Simulation summary

r²SCAN shifted to the HSE06 gap + spin-orbit coupling run on Cs2Pb2ICl5 (Amm2) finished: static refractive index n(0) = 2.04, high-frequency dielectric constant = 4.17, n(589 nm) = 2.19, long-wavelength Δn = 0.209, double refraction for 589 nm light = 0.293, direct absorption onset at α = 1 μm⁻¹ = 1.67 eV
r²SCAN+rVV10 run on Fr2NpS3 (C2/c), 237Np Mössbauer spectrum finished: isomeric shift of Np referred to NpAl₂ = -11 mm/s
r²SCAN+rVV10 run on Al₂Ba₂Sb₄Sr (C2/m, #12) finished: band center ε_5p − E_VBM of occupied Sb states = -2.22 eV
r2SCAN run on GeIrMg (Pnma, #62) finished: Ir 5d partial density of states at the Fermi level per eV per Ir atom = 0.46, Ge 4s partial density of states at the Fermi level per eV per Ge atom = 0.043, Ge 4p partial density of states at the Fermi level per eV per Ge atom = 0.39
r2SCAN run on ScIr4ZnGa2 (P4/mmm) finished: R(450 nm) = 52 %, R(550 nm) = 47 %, R(633 nm) = 44 %, R(650 nm) = 44 %
r²SCAN+rVV10 run on BiCl₆In₂Na (P2₁/c, #14) finished: magnitude of CQ(Bi) = 36.0 MHz, highest Bi NQR frequency = 5.75 MHz, In-site Vzz = -0.98 ×10²¹ V/m², indium electric field gradient (EFG) asymmetry parameter = 0.68, magnitude of CQ(In) = 18.3 MHz, highest In NQR frequency = 2.93 MHz
r2SCAN run on Ca2Cu2Sn (C2/c) finished: unscreened intraband plasma energy = 2.37 eV, minimum unscreened ħω_p over polarizations = 1.78 eV, energy of the lowest-lying plasmon = 11.77 eV, plasmonic figure of merit −ε′/ε″ at 633 nm = 0.37, solar-weighted absorptance of an optically thick sample = 40 %, visible light transmittance of a 10 nm film = 30 %
r²SCAN+rVV10 run on Bi₂OS₂ (Ibam, #72) finished: K/G = 2.46, longitudinal sound velocity = 3.21 km/s, transverse sound velocity = 1.65 km/s, Debye velocity = 1.85 km/s, θ_Debye = 197 K, minimum lattice contribution to the thermal conductivity = 0.47 W/m·K
r²SCAN+rVV10 run on C₁₅H₁₃N₃ (P-1, #2) finished: me* = 8.10 m0
r²SCAN+rVV10 run on MnOSb (P4/nmm, #129) finished: 3d orbital population per Mn atom (occupied states) = 5.2, manganese 3d band centre (filled states only, Fermi level at zero) = -3.59 eV, 5s orbital population per Sb atom (occupied states) = 1.7, antimony 5s band centre (filled states only, Fermi level at zero) = -9.28 eV, 5p orbital population per Sb atom (occupied states) = 3.3, antimony 5p band centre (filled states only, Fermi level at zero) = -2.97 eV
HSE06 run on LaScCu2Sn2 (P-3m1) finished: calculated band-gap energy = 0.00 eV
r²SCAN+rVV10 run on Br₄I₂K₂Tc (C2/m, #12) finished: valence-band hole effective mass at an angle of 4° to the reciprocal axis a* = 3.6 m0, effective mass of holes at 4° to the c-axis = 5.0 m0, mh* (∥ b) = 7.3 m0
r²SCAN+rVV10 run on Li₂NaSe₄Ta (P-42m, #111) finished: C11 = 26.3 GPa, C12 = 1.5 GPa, C13 = 1.8 GPa, C33 = 25.4 GPa, C44 = 0.7 GPa, C66 = 2.7 GPa
r2SCAN run on GeHf₂Sb (R3m, #160) finished: Hf 5d partial density of states at the Fermi level per eV per Hf atom = 0.81, Ge 4s partial density of states at the Fermi level per eV per Ge atom = 0.004, Ge 4p partial density of states at the Fermi level per eV per Ge atom = 0.11, Sb 5s partial density of states at the Fermi level per eV per Sb atom = 0.008, Sb 5p partial density of states at the Fermi level per eV per Sb atom = 0.13
r2SCAN run on Ba2Pd2Zn3 (C2/m) finished: Ba 5d partial density of states at the Fermi level per eV per Ba atom = 0.71, Pd 4d partial density of states at the Fermi level per eV per Pd atom = 0.12, Zn 3d partial density of states at the Fermi level per eV per Zn atom = 0.007
r²SCAN+U+rVV10 shifted to the HSE06 gap run on Br₇FeSe (Pc, #7) finished: direct absorption onset at α = 1 μm⁻¹ = 2.76 eV, calculated absorption onset relative to the band gap = 0.01 eV, direct absorption onset at α = 10 μm⁻¹ = 2.96 eV, α at 589 nm (direct transitions only) = 0.00 per μm, ideal solar cell efficiency η (thickness L = 0.5 μm, direct absorption) = 7.7 %